Computed values

With HSE06+D3, we obtain for ordered MgBr₀.₅I₁.₅ (Pm) (ε_[010] = +1.5%, uniaxial) a volume of 34 Å³/atom.
With LAK, we obtain for In₂SeI₄ (I4/mmm) a volume of 45 Å³/atom.
With DFT (PBEsol), we obtain for RbKO2 (C2/c) a volume of 20 Å³/atom.
Calculations on AuZn5 (P-62m) (at 2.5 GPa) with hybrid DFT (HSE06) yield a volume of 15 Å³/atom.
With DFT (PBEsol), we obtain for the Co-Fe compound CoFe₈ (I4/mmm) a volume of 10 Å³/atom.
Calculations on the Mg-Hf-Au compound MgHfAu₂ (Fm3̄m) with hybrid DFT (HSE06) yield a volume of 18 Å³/atom.
Calculations on Cs₃RbCu₂AsP (Pm) with DFT (PBEsol) yield a volume of 32 Å³/atom.
Calculations on titanium gallium antimonide (TiGaSb) (P4/nmm) with PET-OMat-S (machine-learned potential) yield a volume of 19 Å³/atom.
With MACE-MPA-0 (machine-learned potential), we obtain for Mg2Bi2O7 (C2/m) a volume of 16 Å³/atom.
Calculations on ordered Hg₀.₂₅Mg₀.₇₅Se (Amm2) with DFT (PBEsol) yield a volume of 27 Å³/atom.
Calculations on TiGeO₄ (I4̄m2) (-1.2% (001) biaxial strain) with PET-OMAD-S+D3(BJ) (machine-learned potential) yield a volume of 11 Å³/atom.
With DFT (PBEsol), we obtain for SnPb₅S₂Se₄ (C2/m) a volume of 27 Å³/atom.